Computed values

With PBEsol, we obtain for strontium copper bismuth selenide (SrCuBiSe₃) in P2₁/m a Debye temperature (elastic) of 214.4 K. With PET-MAD-S 1.6 (machine-learned potential), we obtain for the (100) surface of Pt2AuGa2 in P4/mbm (7.4 Å film) a surface energy of 1.33 J m⁻².